DFT results

DFT (PBEsol) predicts that a (0001) surface slab of tantalum disilicide (~9 Å thick) has a vacuum work function of 4.25 eV.

DFT (PBE) gives a rock salt titanium nitride(110) slab (Fm-3m, #225) (film thickness 5.9 Å) a vacuum work function of 3.26 eV. Measurements on TiN (Fm-3m) find a work function of 3.74 eV.

DFT (PBE) gives a PtLaGe(110) slab (I41md, #109) (film thickness 6.0 Å) a vacuum work function of 3.44 eV.

PBE+D3(BJ) predicts that a sheet of NbMoS4 (Cm) (2 layers) has a vacuum work function of 6.04 eV.

DFT (PBEsol) predicts that a cupric oxide(101) slab (P42/mmc, #131) (film thickness 10.2 Å) has a vacuum work function of 5.53 eV. When CuO (C2/c) is measured, the work function is 5.34 eV (photoelectric threshold of semiconductor, surface possibly not fully clean).

DFT (PBE) predicts that a (001) surface slab of nickel monosilicide (≈11 Å thick, Ni → Co substitution at the outermost Ni sites) has a vacuum work function of 4.45 eV.

DFT (LDA) gives a (100) surface slab of manganese phosphide (≈8 Å thick, P → As substitution at the outermost P sites) a vacuum work function of 4.93 eV.

WC predicts that a NbTiBa2S6(10-10) slab (P-3m1, #164) (film thickness 17.5 Å) has a vacuum work function of 3.58 eV.

DFT (PBEsol) gives a Ga2La(11-20) slab (P6/mmm, #191) (film thickness 10.7 Å) a vacuum work function of 3.88 eV.

DFT (PBEsol) gives an Os2BeSi(110) slab (Fm-3m, #225) (film thickness 6.1 Å) a vacuum work function of 5.10 eV.

DFT (PBE) predicts that a Zr2HfN3(110) slab (I4/mmm, #139) (film thickness 4.5 Å) has a vacuum work function of 1.78 eV.

DFT (PBEsol) predicts that the (001) surface of W2MoSi6 (C222) (19.8 Å film) has a vacuum work function of 4.28 eV.